[DFT-r2SCAN] Co3Al2Ge2 (Immm), (010) surface: surface energy γ = 1.57 J/m^2
[DFT-r2SCAN] TlCrS2 (R3m), (01-18) surface: surface energy γ = 0.39 J/m^2
[the RPA on formation and cohesion (on r2SCAN's orbitals)] CaP (P6̄2m, No. 189): RPA cohesive energy = 3.66 eV per atom, ΔE_f^RPA = -1.21 eV per atom
[r2SCAN+rVV10] Hg₃ZnTe₄ (I4̄2m, No. 121): theoretical density = 7.43 g cm⁻³, decomposition energy (negative if stable) = 4 meV atom⁻¹, cohesive energy E_c = 1.99 eV per atom